| Crystal | Space group | Method | Mixing energy relative to Ge₂N₂O and Si₂N₂O in the Imm2 structure [meV/atom] |
|---|---|---|---|
| SiGeN₂O | Cc | MACE-MPA-0+D3(BJ) (machine-learned potential) | 12.31 |